BAlN2, film with its surfaces parallel to the (11-20) planes, around 9 Å in thickness, indices relative to the ordered structure's axes by r2SCAN+rVV10 -> ionization energy 5.34 eV